[HSE06 on r2SCAN geometries] amorphous gallium zinc oxide with an atomic Ga:Zn ratio of 2:1, Ga atom (bonded to 5 O; to 4 O without the defect; 2.57 Å from the defect) at an O vacancy holding two H (charge +2; as one H on metal and a hydroxyl; the missing O was bonded to 2 Ga and 1 Zn; nearest metals Zn at 1.7 Å, Ga at 1.8 Å, Ga at 3.1 Å, Ga at 3.3 Å and Ga at 3.3 Å) (remark: such values missed their lab check; a learned potential made the glass; includes a lasting rearrangement of the glass; the sign means little, as η is near 1): C_Q (e²qQ/h) of ⁷¹Ga = 26.8 MHz
[LAK on r2SCAN geometries] amorphous In-Ga oxide (In:Ga = 1:5), Ga atom (bonded to 4 O; 3.61 Å from the defect) at an O vacancy with one H 2.2 Å away (charge -1; as H on metal; the missing O was bonded to 3 Ga; the metals nearest to the vacant site are Ga at 1.5 Å, Ga at 1.6 Å, Ga at 2.2 Å, In at 3.2 Å and Ga at 3.4 Å) (remark: such values missed their lab check; a learned potential made the glass; metals trap two of the electrons, and in HSE06 such forms are almost never as stable as charge +1): C_Q (e²qQ/h) of ⁷¹Ga = 23.3 MHz
[LAK on r2SCAN geometries] amorphous gallium zinc oxide with an atomic Ga:Zn ratio of 5:1, Ga atom (bonded to 5 O; 3.79 Å from the defect) at interstitial H (charge -1; as a hydroxyl; nearest metals Ga at 2.4 Å, Ga at 2.5 Å, Zn at 2.8 Å, Ga at 2.9 Å and Ga at 3.0 Å) (remark: such values missed their lab check; a learned potential made the glass; metals trap two of the electrons; includes a lasting rearrangement of the glass): C_Q (e²qQ/h) of ⁷¹Ga = 18.7 MHz